Formula	Space group	System	Functional	Remark	Result
aluminum arsenide	F4̄3m	Al-site As at the As core of the perfect 60° dislocation with a full lattice Burgers vector, Burgers vector 1/2⟨110⟩, line along ⟨110⟩, glide plane (111), core structure: glide set, with a 5/7 ring and a single period, one defect per 16.1 Å of line	DFT-r2SCAN	this method missed its lab check in Si	Eb to the dislocation (q = 0, Eb > 0 attractive) 0.84 eV
SiC	F-43m	interstitial Al at the Si core of the Lomer edge dislocation, Burgers vector 1/2⟨110⟩, line along ⟨110⟩, glide plane (001), core structure: 5/7 ring, one defect per 12.3 Å of line	HSE06 on r2SCAN geometries	the same calculation in r2SCAN missed its lab check in Si; the crystal between the cell's cores is strongly sheared	defect–dislocation interaction energy, attraction counted as positive, Fermi energy 0.34 eV above the valence band edge 3.08 eV; defect–dislocation interaction energy, attraction counted as positive, Fermi energy 2.18 eV above the valence band edge 5.85 eV